Q: What does r²SCAN give for CsCu₂I₃ (Cmcm, orthorhombic)?
A: The computed band gap is 2.35 eV.